Crystal & Space group & System & Method & Remark & Result \\
\hline
LaBiO4 & C2/c & - & r2SCAN meta-GGA & - & bulk modulus 122 GPa \\
Nb4GaGeC2 & P-6m2 & - & r2SCAN meta-GGA & - & magnetic moment 0.00 μB per atom \\
Ba$_{2}$Ti$_{6}$O$_{11}$N$_{2}$ & Cm, no. 8 & gap: own, wavelength: 589, thickness: 500 & r2SCAN with independent particles and r2SCANh's gap, at 589 nm & - & refractive index at 589 nm, if that lies below the direct gap 2.497; birefringence at 589 nm, if that lies below the direct gap 0.298 \\
BaLa2O2 & P-3m1 & (01-13) surface & r2SCAN meta-GGA & - & surface energy 0.48 J/m² \\
Dy$_{3}$Ni$_{6}$Ga$_{2}$ & Im$\bar{3}$m, no. 229 & - & r2SCAN+rVV10 & - & redness a* less yellowness b* -14.6 \\
Ba$_{2}$AuBi & Fm$\bar{3}$m, no. 225 & - & optB86b-vdW & - & computed least direct gap 0.80 eV \\
gallium(III) selenide (11$\bar{2}$6) & R$\bar{3}$m, no. 166 & - & r2SCAN+rVV10 & perhaps lowered by a distortion & surface energy 0.23 J/m² \\
La$_{2}$GaP & Cmcm, no. 63 & - & r2SCAN meta-GGA & - & magnetic moment 0.00 μB per atom \\
14H-silicon carbide & P3m1, no. 156 & temperature: 300, grain: 1 & r2SCAN meta-GGA & - & mean lattice thermal conductivity with one isotope of each element at 300 K by the Boltzmann equation in r2SCAN 382.53 W/(m K); share of the heat-carrying phonons' scattering that is by four-phonon collisions at 300 K by the Boltzmann equation in r2SCAN 1.1 %; free path beyond which half of the heat is carried at 300 K by the Boltzmann equation in r2SCAN 540.3 nm \\
SrSnTeO$_{6}$ & P312, no. 149 & - & r2SCAN with the gap of HSE06, with independent particles & - & highest principal refractive index at 532 nm 1.83 \\
Co$_{3}$B$_{2}$ & P4/mbm, no. 127 & - & r2SCAN meta-GGA & - & magnetic moment 0.81 μB per atom \\
LiGeI$_{3}$ & Cmc2$_{1}$, no. 36 & - & HSE06+D3 & - & volume 31.0 Å³ per atom \\
zinc-blende BePo & F-43m & - & HSE06 hybrid DFT & - & computed least direct gap 2.46 eV; computed band gap with spin-orbit coupling 1.40 eV \\
Hg$_{2}$BeTe$_{3}$ & Cc, no. 9 & temperature: 300 & Boltzmann equation in r2SCAN+rVV10 & - & mean lattice thermal conductivity in r2SCAN with dispersion forces at 300 K 0.60 W/(m K); lattice thermal conductivity in its worst direction at 300 K by the Boltzmann equation in r2SCAN 0.58 W/(m K); ratio of the best direction's lattice thermal conductivity to the worst's at 300 K by the Boltzmann equation in r2SCAN 1.27; mean width of the phonons, as a share of their frequency, at 300 K by the Boltzmann equation in r2SCAN 5.10 %; share of the lattice thermal conductivity that is tunnelling between modes at 300 K by the Boltzmann equation in r2SCAN 15.00 % \\
NaBa2Nb5O15 & P4bm & - & MPB, on r2SCAN with the gap of HSE06 & - & least pitch of two waveguides at 450 nm 634 nm \\
Al$_{2}$AsP & R3m, no. 160 & - & r2SCAN meta-GGA & - & magnetic moment 0.00 μB per atom \\